First-principles data

Calculations on CaMgSe2 (P4/mmm, no. 123) with PET-OMAD-S (machine-learned potential) yield a formation energy referenced to the Fm-3m phases of MgSe and CaSe of 53.03 meV atom⁻¹.

With HSE, we obtain for Ca3MgSe4 (Pm-3m, no. 221) (remark: doubtful: it includes the strain energy of another functional's geometry) a formation energy referenced to the Fm-3m phases of MgSe and CaSe of 47.91 meV atom⁻¹.